r2SCAN run on P substituting for Si at the (114)[1-10] symmetric tilt grain boundary in C11b WSi2, most stable site, one solute atom per 0.82 nm² finished: d_min(P-Si) at the P solute = 2.33 Å, d_min(P-W) at the P solute = 2.50 Å, Bader charge on the P solute atom = -1.04 e, Voronoi polyhedral volume of the P solute atom = 14.4 Å³
r2SCAN run on P substituting for Co at the coincidence interface of Si-terminated CoSi2(111) with Ta-terminated WC-type TaN(0001), most stable site, one solute atom per 0.86 nm², matched at 7:12 surface cells, rotated by 10.9°, TaN strained by -2.2% and -2.2% (remark: an idealized interface, with no sites tried inside the TaN) finished: d_min(P-Si) at the P solute = 2.37 Å, d_min(P-Ta) at the P solute = 2.49 Å, Bader charge on the P solute atom = -1.19 e, Voronoi polyhedral volume of the P solute atom = 14.7 Å³
r2SCAN run on P in place of Mo at the MoSi2(110) (tetragonal) / TaN(0001) (WC-type, Ta-terminated) coincidence interface, solute at its lowest-energy site, one per 0.71 nm², with TaN strained 2.8% and 2.5% to fit a 4:9 surface-cell match at 0.1° rotation (remark: an idealized interface, with no sites tried inside the TaN) finished: d_min(P-Si) at the P solute = 2.31 Å, d_min(P-Mo) at the P solute = 2.60 Å, d_min(P-Ta) at the P solute = 2.69 Å, Bader charge on the P solute atom = -1.37 e, Voronoi polyhedral volume of the P solute atom = 14.7 Å³